| crystal | system | method | E_surf with the bulk solid and H2 molecules as reference states [J m⁻²] |
|---|---|---|---|
| R8 germanium (11-20) | H-capped slab of thickness 12.5 Å | PET-OMAD-S (machine-learned potential) | 0.444 |